When 2H-MoTe<sub>2</sub> is calculated with r2SCAN+D4, the energy per unit area required to peel a layer from the bulk is 19.8 meV Å⁻², the depth of the highest occupied state below the vacuum level in an isolated layer is 5.04 eV, the net sheet magnetisation of a free-standing layer is 0 μB per nm², the theoretical offset of the lowest direct gap above the band gap E<sub>g</sub> in a free-standing single layer is 0.00 eV and the theoretical band gap shift of the free-standing single layer relative to the bulk is 0.24 eV.